gas-phase dissociative electron attachment e⁻ + SiMe3(dmp) → SiMe3⁻ + dmp, dmp: 3-dimethylaminopropyl; B2GP-PLYP-D3(BJ)//ωB97X-D3(BJ) (remark: not checked against measurements); thermodynamic threshold (T = 0 K): 2.98 eV
the gas-phase dissociative electron attachment e⁻ + OsS → Os⁻ + S; B2GP-PLYP-D3(BJ)//ωB97X-D3(BJ) (remark: not checked against measurements; includes a large, rough spin-orbit shift); thermodynamic threshold (T = 0 K): 3.22 eV
the gas-phase dissociative ionization e⁻ + TeCl(SH) → TeCl + SH⁺ + 2 e⁻; ωB97M-V//ωB97X-D3(BJ) (remark: not checked against measurements); thermodynamic threshold (T = 0 K): 12.57 eV
gas-phase dissociative ionization e⁻ + SnMe3(dmae) → SnMe2(dmae)⁺ + CH3 + 2 e⁻, dmae: 2-dimethylaminoethoxo; ωB97M-V//ωB97X-D3(BJ) (remark: not checked against measurements); thermodynamic threshold (T = 0 K): 7.76 eV
dissociative attachment process e + TaCl₂Br → Br + TaCl₂⁻ in the gas phase; ωB97M-V//ωB97X-D3(BJ) (remark: not checked against measurements; a ground state's spin is unsure); thermodynamic threshold (T = 0 K): 2.34 eV
gas-phase ion-pair formation e⁻ + SiMe(OH)2 → Si(OH)2⁺ + CH3⁻ + e⁻; B2GP-PLYP-D3(BJ)//ωB97X-D3(BJ) (remark: not checked against measurements); thermodynamic threshold (T = 0 K): 10.74 eV
gas-phase dissociative ionization e⁻ + nPrSH → CH3CH2CHSH⁺ + H + 2 e⁻, parent molecule: 1-propanethiol; ωB97M-V//ωB97X-D3(BJ) (remark: not checked against measurements); thermodynamic threshold (T = 0 K): 10.66 eV
process SiHFBrI(g) + e⁻ → SiHBrI(g) + F⁺(g) + 2e⁻; ωB97M-V//ωB97X-D3(BJ) (remark: not checked against measurements); thermodynamic threshold (T = 0 K): 23.86 eV
gas-phase dissociative electron attachment e⁻ + SiHMeCl → SiHMe + Cl⁻; r²SCAN-D4//ωB97X-D3(BJ) (remark: not checked against measurements); thermodynamic threshold (T = 0 K): 0.52 eV
gas-phase ion-pair formation e⁻ + Rh(hfac)(CO)2 → Rh(CO)2⁺ + hfac⁻ + e⁻, hfac: hexafluoroacetylacetonato; ωB97M-V//ωB97X-D3(BJ) (remark: not checked against measurements; a ground state's spin is unsure); thermodynamic threshold (T = 0 K): 8.04 eV
gas-phase dissociative electron attachment e⁻ + InMe3(NHMe2) → InMe2(NHMe2)⁻ (as loosely held pieces) + CH3; PBE0-D3(BJ)//ωB97X-D3(BJ) (remark: not checked against measurements); thermodynamic threshold (T = 0 K): 1.96 eV
gas-phase dissociative electron attachment e⁻ + Rh(iPr-amd) → Rh⁻ + iPr-amd, iPr-amd: N,N'-diisopropylacetamidinato; PBE0-D3(BJ)//ωB97X-D3(BJ) (remark: not checked against measurements; a ground state's spin is unsure; an atom's spin-orbit lowering may be too small); thermodynamic threshold (T = 0 K): 1.98 eV
gas-phase dissociative ionization e⁻ + [GaH3]2 → GaH3⁺ (as loosely held pieces) + GaH3 + 2 e⁻; PBE0-D3(BJ)//ωB97X-D3(BJ) (remark: not checked against measurements); thermodynamic threshold (T = 0 K): 11.20 eV
gas-phase DI channel e⁻ + ZrOF → 2e⁻ + ZrO⁺ + F; CCSD(T)//ωB97X-D3(BJ) (remark: not checked against measurements); thermodynamic threshold (T = 0 K): 13.14 eV
the gas-phase ion-pair formation e⁻ + AsOF2 → AsF2⁺ + O⁻ + e⁻; B2GP-PLYP-D3(BJ)//ωB97X-D3(BJ) (remark: not checked against measurements); thermodynamic threshold (T = 0 K): 10.86 eV
gas-phase dissociative electron attachment e⁻ + MoCp(CO)3 → Mo(CO)3⁻ + Cp; B2GP-PLYP-D3(BJ)//ωB97X-D3(BJ) (remark: not checked against measurements); thermodynamic threshold (T = 0 K): 2.71 eV
gas-phase DI channel e⁻ + AlHFCl → 2e⁻ + AlHCl⁺ + F; PBE0-D3(BJ)//ωB97X-D3(BJ) (remark: not checked against measurements); thermodynamic threshold (T = 0 K): 13.99 eV
dissociative electron attachment to gas-phase CH₂=NH forming HCNH⁻ + H, parent molecule: methanimine; r²SCAN-D4//ωB97X-D3(BJ) (remark: not checked against measurements); thermodynamic threshold (T = 0 K): 3.67 eV
the gas-phase dissociative ionization e⁻ + MoCl4(NEt2) → MoCl3(NEt2) + Cl⁺ + 2 e⁻; B2GP-PLYP-D3(BJ)//ωB97X-D3(BJ) (remark: not checked against measurements); thermodynamic threshold (T = 0 K): 15.39 eV
the gas-phase dissociative electron attachment e⁻ + ReI5 → ReI4⁻ + I; r²SCAN-D4//ωB97X-D3(BJ) (remark: not checked against measurements); thermodynamic threshold (T = 0 K): -1.59 eV
gas-phase dissociative electron attachment e⁻ + VCp → V + Cp⁻; B2GP-PLYP-D3(BJ)//ωB97X-D3(BJ) (remark: not checked against measurements; a ground state's spin is unsure); thermodynamic threshold (T = 0 K): 1.66 eV
the gas-phase dissociative electron attachment e⁻ + NbO2Cl → NbO2⁻ + Cl; PBE0-D3(BJ)//ωB97X-D3(BJ) (remark: not checked against measurements); thermodynamic threshold (T = 0 K): 3.00 eV
gas-phase DI channel e⁻ + GeBr₂ → 2e⁻ + GeBr⁺ + Br; r²SCAN-D4//ωB97X-D3(BJ) (remark: not checked against measurements); thermodynamic threshold (T = 0 K): 10.91 eV
O⁻ formation from gaseous VOBr by electron-induced ion-pair dissociation, leaving VBr⁺; ωB97M-V//ωB97X-D3(BJ) (remark: not checked against measurements; unsure, as CCSD(T) disagrees); thermodynamic threshold (T = 0 K): 12.20 eV
gas-phase ion-pair formation e⁻ + AlHEt2 → AlHEt⁺ + C2H5⁻ + e⁻; PBE0-D3(BJ)//ωB97X-D3(BJ) (remark: not checked against measurements); thermodynamic threshold (T = 0 K): 10.05 eV
the gas-phase dissociative ionization e⁻ + GaMe2Et → GaMe2⁺ + C2H5 + 2 e⁻; CCSD(T)//ωB97X-D3(BJ) (remark: not checked against measurements); thermodynamic threshold (T = 0 K): 9.03 eV
gas-phase dissociative ionization e⁻ + MoMeCl → MoMe + Cl⁺ + 2 e⁻; PBE0-D3(BJ)//ωB97X-D3(BJ) (remark: not checked against measurements); thermodynamic threshold (T = 0 K): 16.97 eV
electron-impact ion-pair formation from gas-phase H₂NCH₂CH₂NH₂ yielding rearranged NH₂CH₂CH₂⁺ and the NH₂⁻ anion, parent molecule: ethylenediamine; r²SCAN-D4//ωB97X-D3(BJ) (remark: not checked against measurements); thermodynamic threshold (T = 0 K): 8.12 eV
the gas-phase dissociative electron attachment e⁻ + HfCl(NH2)3 → Hf(NH2)3 + Cl⁻; ωB97M-V//ωB97X-D3(BJ) (remark: not checked against measurements); thermodynamic threshold (T = 0 K): 1.97 eV
the gas-phase dissociative ionization e⁻ + InMeBr → InMe⁺ + Br + 2 e⁻; ωB97M-V//ωB97X-D3(BJ) (remark: not checked against measurements); thermodynamic threshold (T = 0 K): 9.60 eV
Cl⁻ formation from gaseous IrClBr₂ by electron-induced ion-pair dissociation, leaving IrBr₂⁺; B2GP-PLYP-D3(BJ)//ωB97X-D3(BJ) (remark: not checked against measurements; a ground state's spin is unsure); thermodynamic threshold (T = 0 K): 8.61 eV
gas-phase dissociative ionization e⁻ + Ni(CO)3(NMe3) → Ni(CO)3 + NMe3⁺ + 2 e⁻; ωB97M-V//ωB97X-D3(BJ) (remark: not checked against measurements); thermodynamic threshold (T = 0 K): 8.41 eV